First-principles data

BaIrAs2, (001) film, about 11 Å thick (on the ordered crystal's own axes) / HSE06 / calculated energy gap 0.00 eV